Calculated properties

Within HSE, Mn$_2$Sc$_2$CSi$_2$(100) (I4/mmm) (7.5 Å film) is found to have a theoretical band-gap energy of 0.00 eV. CsGeTaS$_5$(010) (P$\bar{1}$) (13.2 Å film) was studied in SG4, where its theoretical band-gap energy equals 1.27 eV. Experiment gives bulk CsGeTaS5 (triclinic) a band gap of 1.99 eV. Within GGA-PBEsol, WVTi(100) (P4/nmm) (10.8 Å film) is found to have a theoretical band-gap energy of 0.00 eV. NbFrF$_6$ (R$\bar{3}$) was studied in HSE, where its theoretical band-gap energy equals 7.57 eV. Within r²SCAN, PbSn$_2$NbTi$_2$Zr$_3$ (Amm2) is found to have a theoretical band-gap energy of 0.00 eV. Within HSE, the (110) surface of Ca2ScPd3 (P4/mmm) (9.5 Å film) is found to have a theoretical band-gap energy of 0.00 eV. PtScMg (P$\bar{6}$2m) was studied in optB88-vdW, where its theoretical band-gap energy equals 0.00 eV. Within GGA-PBEsol, the (110) surface of PdNi3 (P4/mmm) (3.6 Å film) is found to have a theoretical band-gap energy of 0.00 eV. Within r²SCAN, VTi$_3$(001) (Cmcm) (8.5 Å film) is found to have a theoretical band-gap energy of 0.00 eV. PtIr (P4/nmm) was studied in HSE, where its theoretical band-gap energy equals 0.00 eV. A (110) thin film of CuAgYLa (about 8 Å thick, with Cd for the outermost Ag) was studied in DFT-LDA, where its theoretical band-gap energy equals 0.00 eV. VPd5Cu4 (P4/mmm) was studied in GGA-PBEsol, where its theoretical band-gap energy equals 0.00 eV. Within GGA-PBEsol, the (001) surface of RhPt8Pd2 (C2/m) (17.8 Å film) is found to have a theoretical band-gap energy of 0.00 eV. A (101) film of BaPt4Al4 (about 8 Å thick (on the ordered crystal's own axes), with Zn for the outermost Al) was studied in r²SCAN, where its theoretical band-gap energy equals 0.00 eV. NiPdCo$_3$(11$\bar{2}$0) (R3m) (8.9 Å film) was studied in HSE, where its theoretical band-gap energy equals 0.00 eV. In$_2$Cs$_2$As$_2$O (C2/m) was studied in rVV10, where its theoretical band-gap energy equals 0.77 eV. A (001) thin film of NiCoFe (about 11 Å thick (on the ordered crystal's own axes), with Cu for the outermost Fe) was studied in HISS, where its theoretical band-gap energy equals 0.00 eV. Within HSE, InAg$_3$Mg$_2$(10$\bar{1}$0) (P$\bar{3}$m1) (16.2 Å film) is found to have a theoretical band-gap energy of 0.00 eV. Within HSE, BaSb$_2$P (C2/m) is found to have a theoretical band-gap energy of 0.35 eV. Within HSE, the (010) surface of Sc2IrCoGa4 (Amm2) (6.1 Å film) is found to have a theoretical band-gap energy of 0.00 eV. Within r2SCAN+rVV10, the (101) surface of Sc5Ru4In (P4/mmm) (6.3 Å film) is found to have a theoretical band-gap energy of 0.00 eV. L12 MnPd3 (Pm-3m) was studied in r²SCAN, where its theoretical band-gap energy equals 0.00 eV. Ni$_4$Pt$_3$Co (C2) was studied in HSE, where its theoretical band-gap energy equals 0.00 eV. Within r2SCAN+SOC, Ga$_3$InPSb$_3$ (P1) is found to have a theoretical band-gap energy of 0.00 eV.